First-principles data

amorphous InGaZnO4 (cooled at 270 K/ps), O atom (bonded to 2 In, 1 Ga and 1 Zn; 3.92 Å from the defect) at interstitial H (charge -1; as a hydroxyl; nearest metals Ga at 2.2 Å, Ga at 2.3 Å, Ga at 2.6 Å, Zn at 2.7 Å and Ga at 2.8 Å) / r²SCAN (remark: such values missed their lab check; a learned potential made the glass; metals trap two of the electrons, and in HSE06 such forms are almost never as stable as charge +1; includes a lasting rearrangement of the glass) / ¹⁷O NMR quadrupolar coupling parameter C_Q: -1.94 MHz / asymmetry parameter of the nuclear quadrupole interaction: 0.87
amorphous In-Ga-Zn oxide (In:Ga:Zn = 4:1:1), O atom (bonded to 3 In and 1 Ga; 3.52 Å from the defect) at interstitial H (charge -1; as H on metal; nearest metals In at 1.9 Å, In at 2.2 Å, In at 2.5 Å, In at 2.6 Å and Zn at 3.2 Å) / LAK on r²SCAN geometries (remark: such values missed their lab check; a learned potential made the glass; usually not the lowest form at this charge; includes a lasting rearrangement of the glass) / ¹⁷O NMR quadrupolar coupling parameter C_Q: 2.08 MHz
non-crystalline In-Ga oxide of metal composition In:Ga = 3:1, O atom (bonded to 3 In and 1 Ga at 1.85 to 2.62 Å), pristine structure from quench run 3 / LAK on r²SCAN geometries (remark: such values missed their lab check; a learned potential made the glass) / ¹⁷O NMR quadrupolar coupling parameter C_Q: 4.53 MHz
amorphous In-Ga-Zn-O (In:Ga:Zn = 1:3:2), O atom (bonded to 2 Ga and 1 Zn; 2.84 Å from the defect) at an O vacancy holding one H (charge +1; as H on metal; the missing O was bonded to 3 Ga; nearest metals Ga at 1.7 Å, Ga at 2.0 Å, Ga at 2.2 Å, Ga at 3.5 Å and Ga at 3.5 Å) / LAK on r²SCAN geometries (remark: such values missed their lab check; a learned potential made the glass) / ¹⁷O NMR quadrupolar coupling parameter C_Q: 4.69 MHz
amorphous In-Ga-Zn oxide (In:Ga:Zn = 1:4:1), O atom (bonded to 1 In and 2 Ga; 3.22 Å from the defect) at interstitial H (charge +1; as a hydroxyl; nearest metals Ga at 2.3 Å, Zn at 2.5 Å, Ga at 2.5 Å, Ga at 2.5 Å and Zn at 2.8 Å) / HSE06 on r²SCAN geometries (remark: such values missed their lab check; a learned potential made the glass; the sign means little, as η is near 1) / ¹⁷O NMR quadrupolar coupling parameter C_Q: 4.84 MHz